First-principles data

Q: What does r²SCAN give for a missing oxygen atom near the interface of o-HfO2(100) on a-Al2O3 (distance to interface 2 = 3.9 Å, in a-Al2O3, Al coordination number 3) (remark: one site in one model; a metastable level in HSE06; the same calculation in HSE06 missed its lab check)?
A: The transition level above valence band of orthorhombic HfO2 (+1/0) is 2.75 eV.

Task: estimate the r2SCAN ΔSCF on r2SCAN+rVV10 geometries result for an Al atom (bonded to O and 2 C, and to F of the surface) of intact adsorbed AlMe2(OiPr) on β-Si3N4(0001) with 6.0 F and 6.0 NH per nm² (coverage 0.67 per nm²) (remark: not checked against measurements; at best metastable, as a reacted form is lower).
Answer: core-level Al 2p3/2 binding-energy shift (relative to Al bonded to O and 2 C in gaseous AlMe2(OiPr)) -0.96 eV, initial-state part of the Al 2p3/2 shift (relative to Al bonded to O and 2 C in gaseous AlMe2(OiPr)) -0.11 eV and final-state (screening) part of the Al 2p3/2 shift (relative to Al bonded to O and 2 C in gaseous AlMe2(OiPr)) -0.85 eV

Task: estimate the ωB97M-V/SMD//B3LYP-D4 result for the wet-etch step in which HF2⁻(aq) cleaves the Zn-O bond of Zn(OH)(H2O)2-OIn(OH)2(H2O) (a cluster standing in for IGZO, ITO or another oxide of In, Ga, Zn or Sn) (3 additional explicit H₂O, etchant at 1 mol L⁻¹, path starting with binding of the new group at the metal center) (remark: this method missed its lab check; the metal has fewer neighbors than in many solids, so may react far more easily than its film; the metal may hold too few waters; ωB97M-V's barriers on metals are below measured ones; forms with a further bridge, which can be much lower, were left out).
Answer: gas-phase electronic part of the Gibbs energy barrier at 25 °C 2.9 kJ/mol, continuum solvation part of the Gibbs energy barrier at 25 °C 29.2 kJ/mol, zero-point part of the Gibbs energy barrier at 25 °C -4.0 kJ/mol, thermal enthalpy part of the Gibbs energy barrier at 25 °C -2.3 kJ/mol and entropic (-TΔS) part of the Gibbs energy barrier at 25 °C 4.5 kJ/mol

Task: estimate the PBE0-D3(BJ)/SMD//B3LYP-D4 result for the NH3-promoted aqueous-phase hydrolysis of the Al-N linkage in the Al(OH)2(H2O)-NHAl(OH)2(H2O) cluster representing AlN (hydrolysis reaction, 3 additional explicit waters, etchant concentration 1 mol/L) (remark: this method missed its lab check; the change with temperature is unreliable; the metal has fewer neighbors than in many solids, so may react far more easily than its film; the metal may hold too few waters; ωB97M-V's barriers on metals are below measured ones; forms with a further bridge, which can be much lower, were left out).
Answer: log10 of the Eyring rate per bond in s⁻¹ (80 °C, 1 mol/L of etchant) 5.3